Crystal & Space group & Method & Result \\
\hline
Sc$_{2}$PdIn$_{8}$ & P4/mmm & r2SCAN meta-GGA & Sc 3d electron count per atom (filled states) 2.0; occupied Sc 3d band center relative to the Fermi level -1.85 eV; Pd 4d electron count per atom (filled states) 9.3; occupied Pd 4d band center relative to the Fermi level -3.91 eV; In 5s electron count per atom (filled states) 1.1; occupied In 5s band center relative to the Fermi level -5.88 eV \\
InGaSn$_{5}$ & P4/mmm & r2SCAN meta-GGA & In 5s electron count per atom (filled states) 1.5; occupied In 5s band center relative to the Fermi level -4.38 eV; In 5p electron count per atom (filled states) 1.6; occupied In 5p band center relative to the Fermi level -4.30 eV; Ga 4s electron count per atom (filled states) 1.3; occupied Ga 4s band center relative to the Fermi level -5.92 eV \\
Y2ScCuAl3Ge2 & Amm2 & r2SCAN meta-GGA & Al 3p electron count per atom (filled states) 2.3; occupied Al 3p band center relative to the Fermi level -3.54 eV; Ge 4s electron count per atom (filled states) 1.3; occupied Ge 4s band center relative to the Fermi level -9.10 eV; Ge 4p electron count per atom (filled states) 3.1; occupied Ge 4p band center relative to the Fermi level -3.05 eV \\
SrRh4Sn6 & I-42m & r2SCAN meta-GGA & Rh 4d electron count per atom (filled states) 8.5; occupied Rh 4d band center relative to the Fermi level -2.92 eV; Sn 5s electron count per atom (filled states) 1.5; occupied Sn 5s band center relative to the Fermi level -7.83 eV; Sn 5p electron count per atom (filled states) 2.6; occupied Sn 5p band center relative to the Fermi level -3.36 eV \\
Y$_{5}$Ir$_{3}$ & P4/ncc & r2SCAN meta-GGA & Y 4d electron count per atom (filled states) 2.0; occupied Y 4d band center relative to the Fermi level -2.44 eV; Ir 5d electron count per atom (filled states) 8.2; occupied Ir 5d band center relative to the Fermi level -2.66 eV \\
C8H16F4O2Te & P-1 & r2SCAN+rVV10 & Te 5s electron count per atom (filled states) 1.6; mean energy of the filled tellurium 5s states measured from the valence band edge -8.44 eV; Te 5p electron count per atom (filled states) 1.5; mean energy of the filled tellurium 5p states measured from the valence band edge -5.46 eV; F 2p electron count per atom (filled states) 5.6; mean energy of the filled fluorine 2p states measured from the valence band edge -3.95 eV \\
Cs$_{5}$Ce$_{2}$Cl$_{12}$ & C2/m & r2SCAN+U & Cs 5p electron count per atom (filled states) 6.0; occupied Cs 5p band center relative to the Fermi level -7.20 eV; Ce 5d electron count per atom (filled states) 1.8; Ce 4f electron count per atom (filled states) 1.0; occupied Ce 4f band center relative to the Fermi level -0.78 eV; Cl 3p electron count per atom (filled states) 5.5 \\
LaNiO3 & Pm-3m & r2SCAN+U & La 5d electron count per atom (filled states) 1.1; occupied La 5d band center relative to the Fermi level -3.31 eV; La 4f electron count per atom (filled states) 0.2; occupied La 4f band center relative to the Fermi level -2.34 eV; Ni 3d electron count per atom (filled states) 8.0; occupied Ni 3d band center relative to the Fermi level -3.93 eV \\
Ti$_{5}$GaSb$_{2}$ & I4/mcm & r2SCAN meta-GGA & Ti 3d electron count per atom (filled states) 3.0; occupied Ti 3d band center relative to the Fermi level -1.42 eV; Ga 4s electron count per atom (filled states) 1.1; occupied Ga 4s band center relative to the Fermi level -6.93 eV; Ga 4p electron count per atom (filled states) 2.6; occupied Ga 4p band center relative to the Fermi level -2.80 eV \\
LaMoF$_{6}$ & C2/m & r2SCAN+U & F 2p electron count per atom (filled states) 5.5; mean energy of the filled fluorine 2p states measured from the valence band edge -4.30 eV \\
Rb$_{2}$Cu$_{2}$SeS & Amm2 & r2SCAN+rVV10 & Rb 4p electron count per atom (filled states) 6.0; mean energy of the filled rubidium 4p states measured from the valence band edge -11.33 eV; Cu 3d electron count per atom (filled states) 9.7; mean energy of the filled copper 3d states measured from the valence band edge -2.20 eV; Se 4p electron count per atom (filled states) 5.1; mean energy of the filled selenium 4p states measured from the valence band edge -2.51 eV \\
La$_{4}$IrNSe$_{2}$ & P2/m & r2SCAN+rVV10 & La 5d electron count per atom (filled states) 1.8; occupied La 5d band center relative to the Fermi level -2.94 eV; La 4f electron count per atom (filled states) 0.2; occupied La 4f band center relative to the Fermi level -2.56 eV; Ir 5d electron count per atom (filled states) 8.0; occupied Ir 5d band center relative to the Fermi level -2.92 eV \\
HfZrFeSi2 & C2/m & r2SCAN meta-GGA & Si 3p electron count per atom (filled states) 3.0; occupied Si 3p band center relative to the Fermi level -3.61 eV \\
KSr$_{2}$Nb$_{3}$O$_{9}$ & P-3m1 & r2SCAN meta-GGA & K 3p electron count per atom (filled states) 5.9; occupied K 3p band center relative to the Fermi level -14.69 eV; Nb 4d electron count per atom (filled states) 2.8; occupied Nb 4d band center relative to the Fermi level -5.82 eV; O 2p electron count per atom (filled states) 5.0; occupied O 2p band center relative to the Fermi level -5.63 eV \\
ZrCoPdIn & F-43m & r2SCAN meta-GGA & Zr 4d electron count per atom (filled states) 3.1; occupied Zr 4d band center relative to the Fermi level -2.51 eV; Co 3d electron count per atom (filled states) 7.7; occupied Co 3d band center relative to the Fermi level -2.41 eV; Pd 4d electron count per atom (filled states) 9.2; occupied Pd 4d band center relative to the Fermi level -3.80 eV \\
RbPbMgCl$_{6}$ & P-31c & r2SCAN+rVV10 & Rb 4p electron count per atom (filled states) 6.0; mean energy of the filled rubidium 4p states measured from the valence band edge -9.28 eV; Pb 6s electron count per atom (filled states) 1.7; mean energy of the filled lead 6s states measured from the valence band edge -6.71 eV; Pb 6p electron count per atom (filled states) 1.4; Cl 3p electron count per atom (filled states) 5.6 \\
Sc$_{3}$Ru$_{3}$Ge$_{2}$B & P-62m & r2SCAN meta-GGA & Ge 4p electron count per atom (filled states) 3.1; occupied Ge 4p band center relative to the Fermi level -2.82 eV; B 2p electron count per atom (filled states) 2.5; occupied B 2p band center relative to the Fermi level -3.47 eV \\
Rb2Ca2AsP & P4mm & r2SCAN+rVV10 & Rb 4p electron count per atom (filled states) 6.0; mean energy of the filled rubidium 4p states measured from the valence band edge -11.60 eV; As 4s electron count per atom (filled states) 1.8; mean energy of the filled arsenic 4s states measured from the valence band edge -8.62 eV; As 4p electron count per atom (filled states) 4.9; mean energy of the filled arsenic 4p states measured from the valence band edge -0.48 eV \\
BiSn$_{3}$S$_{6}$ & P2$_{1}$/m & r2SCAN+rVV10 & S 3p electron count per atom (filled states) 4.6; occupied S 3p band center relative to the Fermi level -3.47 eV \\
Ce$_{2}$PdSi$_{3}$ & P6/mmm & r2SCAN meta-GGA & Ce 5d electron count per atom (filled states) 2.2; occupied Ce 5d band center relative to the Fermi level -2.45 eV; Ce 4f electron count per atom (filled states) 1.1; occupied Ce 4f band center relative to the Fermi level -0.32 eV; Pd 4d electron count per atom (filled states) 9.2; occupied Pd 4d band center relative to the Fermi level -3.91 eV \\
CePN3 & Cmcm & r2SCAN meta-GGA & Ce 5d electron count per atom (filled states) 1.6; mean energy of the filled cerium 5d states measured from the valence band edge -2.83 eV; Ce 4f electron count per atom (filled states) 0.9; mean energy of the filled cerium 4f states measured from the valence band edge -1.05 eV; P 3p electron count per atom (filled states) 1.2; mean energy of the filled phosphorus 3p states measured from the valence band edge -5.66 eV \\
Mg$_{2}$Pd$_{3}$Si & Cmmm & r2SCAN meta-GGA & Pd 4d electron count per atom (filled states) 9.5; occupied Pd 4d band center relative to the Fermi level -3.68 eV; Si 3p electron count per atom (filled states) 3.1; occupied Si 3p band center relative to the Fermi level -4.30 eV \\
CsTlCeBr6 & P-31c & r2SCAN+rVV10 & Cs 5p electron count per atom (filled states) 6.0; mean energy of the filled cesium 5p states measured from the valence band edge -6.65 eV; Tl 6s electron count per atom (filled states) 2.0; mean energy of the filled thallium 6s states measured from the valence band edge -2.93 eV; Tl 6p electron count per atom (filled states) 0.8; Ce 5d electron count per atom (filled states) 2.0 \\
La$_{2}$MgNbO$_{6}$ & P2$_{1}$/c & r2SCAN meta-GGA & O 2p electron count per atom (filled states) 4.9; mean energy of the filled oxygen 2p states measured from the valence band edge -5.31 eV \\
BaZn$_{2}$GaAl & I4mm & r2SCAN meta-GGA & Ga 4p electron count per atom (filled states) 3.1; occupied Ga 4p band center relative to the Fermi level -2.08 eV; Al 3p electron count per atom (filled states) 3.0; occupied Al 3p band center relative to the Fermi level -2.19 eV \\
TaNb$_{2}$Mn & I4/mmm & r2SCAN meta-GGA & Ta 5d electron count per atom (filled states) 3.9; occupied Ta 5d band center relative to the Fermi level -2.19 eV; Nb 4d electron count per atom (filled states) 4.3; occupied Nb 4d band center relative to the Fermi level -2.07 eV; Mn 3d electron count per atom (filled states) 5.9; occupied Mn 3d band center relative to the Fermi level -1.71 eV \\
La$_{4}$AgGaO & Cmcm & r2SCAN meta-GGA & La 5d electron count per atom (filled states) 2.0; occupied La 5d band center relative to the Fermi level -1.67 eV; La 4f electron count per atom (filled states) 0.1; occupied La 4f band center relative to the Fermi level -2.00 eV; Ag 4d electron count per atom (filled states) 9.7; occupied Ag 4d band center relative to the Fermi level -5.09 eV \\
Zr$_{8}$MoSn$_{2}$ & Immm & r2SCAN meta-GGA & Sn 5p electron count per atom (filled states) 3.1; occupied Sn 5p band center relative to the Fermi level -2.87 eV \\
Li$_{2}$Ag$_{4}$P$_{6}$O$_{18}$·2H$_{2}$O & P-1 & r2SCAN meta-GGA & Ag 4d electron count per atom (filled states) 9.9; mean energy of the filled silver 4d states measured from the valence band edge -1.25 eV; H 1s electron count per atom (filled states) 0.3; mean energy of the filled hydrogen 1s states measured from the valence band edge -7.81 eV; P 3p electron count per atom (filled states) 1.1; mean energy of the filled phosphorus 3p states measured from the valence band edge -6.60 eV \\
Mn$_{4}$Co$_{3}$ & R-3 & r2SCAN meta-GGA & Mn 3d electron count per atom (filled states) 5.7; occupied Mn 3d band center relative to the Fermi level -2.36 eV; Co 3d electron count per atom (filled states) 7.9; occupied Co 3d band center relative to the Fermi level -1.79 eV \\
CeMgPd$_{5}$P$_{2}$ & P4/mmm & r2SCAN meta-GGA & Ce 5d electron count per atom (filled states) 2.1; occupied Ce 5d band center relative to the Fermi level -3.74 eV; Ce 4f electron count per atom (filled states) 1.2; occupied Ce 4f band center relative to the Fermi level -0.58 eV; Pd 4d electron count per atom (filled states) 9.3; occupied Pd 4d band center relative to the Fermi level -3.42 eV \\
Y$_{2}$UAs$_{3}$ & I4/mmm & r2SCAN meta-GGA & As 4p electron count per atom (filled states) 3.8; occupied As 4p band center relative to the Fermi level -2.71 eV \\